H2S adsorbed on bare α-MoO3(010), coverage 0.77 per nm², intact / rev-vdW-DF2//r²SCAN+rVV10 (remark: not checked against measurements) / adsorption energy (negative if bound): -0.19 eV